{"formula": "amorphous HfO2 with 6.7 OH per nm²", "case": "reaction Ta(NMe2)5 → Ta(NMe2)4* + NMe2* (with one of the surface's OH pulled off it and onto the Ta, so that the unit has no bond to the surface; Ta(NMe2)5 = pentakis(dimethylamido)tantalum), 1.19 nm² cell", "xc": "r2SCAN+rVV10", "remark": "one patch of a glass that a learned potential made", "QTAIM charge of the reacting Hf atom at the transition state [e]": 2.71, "QTAIM charge of the reacting O atom at the transition state [e]": -1.31, "QTAIM charge of the reacting Ta atom at the transition state [e]": 2.68, "QTAIM charge of the reacting N atom at the transition state [e]": -1.20}
{"formula": "α-cristobalite SiO₂(101) terminated by 4.9 non-geminal single silanol groups per nm²", "case": "reaction O-Hf(C5H5)(NMe2)2* + NH3 → O-Hf(C5H5)(NH2)(NMe2)* + HNMe2 (co-reactant's ligand exchange; following O-H* + HfCp(NMe2)3 → O-Hf(C5H5)(NMe2)2* + HNMe2; the grafted Hf is bonded to one O of the surface), 1.63 nm² surface cell", "xc": "r2SCAN+rVV10", "qB(reacting Hf, TS) [e]": 2.48, "qB(reacting H, TS) [e]": 0.49}